DFT results

With r2SCAN, we obtain for a Zn atom (bonded to 5 O; 2.13 Å from the defect) at an O vacancy (charge +2; the missing O was bonded to 1 In, 1 Ga and 2 Zn; nearest metals Zn at 2.0 Å, Ga at 2.1 Å, Zn at 2.1 Å, In at 2.9 Å and Zn at 3.1 Å) in amorphous InGaZnO4 of low density (4.75 g/cm³) (remark: not checked against measurements; a learned potential made the glass; without the cell's charged background, about 0.2 eV higher per unit of positive charge; with the core hole its sign may differ) a Zn 1s binding energy shift without final-state effects, relative to the Zn average in the defect-free film of 0.01 eV and a Zn 1s binding energy shift without final-state effects, relative to the same atom in the absence of the defect of 0.44 eV.